crystal & symmetry & functional & result \\
\hline
Ag$_{4}$PdSr & P-6m2 & DFT (r2SCAN) & size of the Pd NMR quadrupolar coupling C$_{Q}$ 96.9 MHz; highest nuclear quadrupole resonance frequency of palladium 29.1 MHz \\
NiGaCrO4 & Imma & r²SCAN+U & principal EFG component V$_{zz}$ at the Ni site 2.66 ×10²¹ V/m²; Ni quadrupolar asymmetry parameter η$_{Q}$ 0.04; size of the Ni NMR quadrupolar coupling C$_{Q}$ 10.4 MHz; highest nuclear quadrupole resonance frequency of nickel 5.22 MHz; principal EFG component V$_{zz}$ at the Ga site 1.56 ×10²¹ V/m²; Ga quadrupolar asymmetry parameter η$_{Q}$ 0.84 \\
GaLaP & C2/m & r²SCAN+rVV10 & reflectance dip wavelength 610 nm; reflectivity at the dip 26 % \\
GaScO$_{3}$ & C2/c & DFT (r2SCAN) & m* of holes at 27° from the a-axis 1.2 m₀; hole effective mass at 27° from the c* axis 4.5 m₀; hole effective mass along b 5.1 m₀ \\
RhCoY$_{3}$ & P2$_{1}$/m & DFT (r2SCAN) & stiffness matrix element C$_{46}$ -0.8 GPa \\
Sc$_{8}$As$_{3}$PSe$_{3}$ & R-3m & DFT (r2SCAN) & imaginary part of the dielectric constant due to interband transitions at 0.5 eV 39; imaginary part of the dielectric constant due to interband transitions at 0.75 eV 21; imaginary part of the dielectric constant due to interband transitions at 1 eV 17; imaginary part of the dielectric constant due to interband transitions at 1.25 eV 9.6; imaginary part of the dielectric constant due to interband transitions at 1.5 eV 7.4; imaginary part of the dielectric constant due to interband transitions at 2 eV 4.2 \\
K3Rh2O6 & R-3 & DFT (r2SCAN) & formation enthalpy -1.26 eV atom⁻¹ \\
Al$_{3}$InV$_{12}$ & Pmmm & DFT (r2SCAN) & total magnetic moment per atom 0.00 μB per atom \\
C$_{5}$H$_{9}$BrI$_{5}$N$_{5}$O & P-1 & r²SCAN+rVV10 & E_above_hull 99 meV atom⁻¹; cohesive energy 3.93 eV atom⁻¹; theoretical density 3.32 g/cm3; DFT+SOC formation energy -0.270 eV atom⁻¹ \\
VCuS$_{2}$ & R3m & r²SCAN with spin–orbit coupling & V orbital magnetic moment (spin quantization axis along [213]) -0.014 μB; V orbital moment for magnetization along [1 0.50 −0.01] -0.016 μB \\
C15H7F3N2OS & P-1 & r²SCAN+rVV10 & hole effective mass m$_{h}$* at 5° to the [11−1] axis 2.6 m₀; hole effective mass m$_{h}$* at 29° to the [101] axis 45 m₀ \\
HgBa$_{5}$ & C2/m & DFT (r2SCAN) & mean Bader charge on barium atoms 0.37 e; mean Bader charge on mercury atoms -1.86 e \\
strontium thiocyanate & C2/c & r²SCAN shifted to the HSE06 gap & principal refractive index at 589 nm (axis inclined 33° to c) 1.67; RI at 589 nm (vibration direction 33° from a) 2.02; index of refraction for b-polarized light (589 nm) 2.18 \\
Pt$_{8}$Rh$_{2}$Fe & C2/m & DFT (r2SCAN) & formation enthalpy -0.12 eV atom⁻¹ \\
Hf2FeSb & P21/m & DFT (r2SCAN) & formation enthalpy -0.34 eV atom⁻¹ \\
MnK$_{2}$Cl$_{4}$F$_{2}$ & C2/m & hybrid DFT (HSE06) & calculated bandgap energy 2.26 eV \\